Simulation summary

## Mo3SSe3Te2, 2D slab, under an in-plane biaxial strain of +1%
LDA results
remark: doubtful
electron affinity: 4.07 eV

## BiSbTe3, 2D slab
r2SCAN results
remark: doubtful
electron affinity: 4.38 eV

## MoSTe, 2D slab
PBE results
remark: doubtful
electron affinity: 5.19 eV

## TiPbBr6, 2D slab, uniaxial strain of +0.8% parallel to the shortest primitive vector
LDA results
electron affinity: 5.38 eV

## MoWS4, 2D slab
r2SCAN results
electron affinity: 4.25 eV

## Mo2SeS3, 2D slab, under an in-plane biaxial strain of +0.8%
PBEsol results
electron affinity: 4.33 eV

## PbSe, sheet, -1% biaxial strain in its plane
LAK results
electron affinity: 2.55 eV

## Sb2OS2, sheet, +4.8% uniaxial strain in its plane, at right angles to a shortest lattice vector
r2SCAN results
electron affinity: 3.27 eV